AuAgPd₄Cr₂ (I4/mmm) was studied in optB86b-vdW, where its DOS within ~0.4 eV of E_F equals 0.908 states/eV per atom, its degree of spin polarisation around E_F equals 69.89 % and its maximum spin magnetic moment on a single atom equals 3.308 Bohr magnetons. Within GGA-PBEsol, FeSr₃N₃ (P6₃/m) is found to have a DOS within ~0.4 eV of E_F of 0.381 states/eV per atom and a maximum spin magnetic moment on a single atom of 1.446 Bohr magnetons.